Computed values

Task: estimate the ωB97X-D3(BJ) result for the oxygen-transfer redox reaction WOF₄(g) + CO(g) → WF₄(g) + CO₂(g).
Answer: transition-state entropy at 298 K and 1 bar (relative to the separated reactants, singlet path) -150.3 J/(mol K) and zero-point contribution to the transition-state enthalpy (relative to the separated reactants, singlet path) 6.1 kJ/mol

Task: estimate the ωB97X-D3(BJ) result for the gas-phase ligand exchange Ni(EtCp)2 + AlH3 → NiH(EtCp) + AlH2(EtCp).
Answer: transition-state entropy at 298 K and 1 bar (relative to the separated reactants, triplet path, step 1 of 2) -161.5 J/(mol K) and zero-point contribution to the transition-state enthalpy (relative to the separated reactants, triplet path, step 1 of 2) 7.5 kJ/mol

Task: estimate the ωB97X-D3(BJ) result for the gas-phase reaction Al(CH3)3 + Si(OH)3(Si(OH)3) → Al(Si(OH)3)(CH3)2 + Si(OH)3(CH3) (second reactant: a molecular model of an oxygen vacancy, which is an Si-Si bond; surface modeled: silica) (remark: another of the model's groups binds in the highest saddle, which may lie too low).
Answer: ΔS_TS (298 K, 1 bar, singlet, step 2 of 2, vs. separated reactants) -198.8 J/(mol K) and zero-point vibrational energy (ZPVE) of the transition state relative to the separated reactants for singlet step 2 of 2 13.6 kJ mol⁻¹

Q: What does ωB97X-D3(BJ) give for the gas-phase ligand exchange Rh(acac)3 + BH3 → RhH(acac)2 + BH2OC(CH3)(CHC(CH3)(O)) (acac: acetylacetonate)?
A: The ΔS_TS (298 K, 1 bar, singlet, step 2 of 2, vs. separated reactants) is -132.3 J/(mol K) and the zero-point vibrational energy (ZPVE) of the transition state relative to the separated reactants for singlet step 2 of 2 is 10.2 kJ mol⁻¹.

Q: What does ωB97X-D3(BJ) give for the gas-phase ligand exchange Cu(iPr-amd) + Al(CH3)2Cl → CuCl + Al(iPr-amd)(CH3)2 (iPr-amd: N,N'-diisopropylacetamidinate)?
A: The ΔS_TS (298 K, 1 bar, singlet, step 2 of 2, vs. separated reactants) is -220.0 J/(mol K) and the zero-point vibrational energy (ZPVE) of the transition state relative to the separated reactants for singlet step 2 of 2 is 10.6 kJ mol⁻¹.

Task: estimate the ωB97X-D3(BJ) result for the gas-phase ligand exchange Ir(CH2CHCH2)(CO)3 + Si2H6 → IrH(CO)3 + CH2CHCH2SiH2SiH3.
Answer: ΔS_TS (298 K, 1 bar, singlet, step 2 of 2, vs. separated reactants) -161.4 J/(mol K) and zero-point vibrational energy (ZPVE) of the transition state relative to the separated reactants for singlet step 2 of 2 3.7 kJ mol⁻¹

Task: estimate the ωB97X-D3(BJ) result for the gas-phase silylation Ir(acac)(CO)2 + SiH2Cl2 → Ir(SiHCl2)(CO)2 + Hacac (Hacac: acetylacetone (enol), acac: acetylacetonate).
Answer: ΔS_TS (298 K, 1 bar, singlet, step 2 of 2, vs. separated reactants) -154.3 J/(mol K) and zero-point vibrational energy (ZPVE) of the transition state relative to the separated reactants for singlet step 2 of 2 -5.3 kJ mol⁻¹

Q: What does ωB97X-D3(BJ) give for the gas-phase addition reaction of MoOF₄ with BCl₃ giving Mo(BCl₂O)ClF₄?
A: The ΔS_TS (298 K, 1 bar, singlet, step 1 of 2, vs. separated reactants) is -162.5 J/(mol K) and the zero-point vibrational energy (ZPVE) of the transition state relative to the separated reactants for singlet step 1 of 2 is 1.1 kJ mol⁻¹.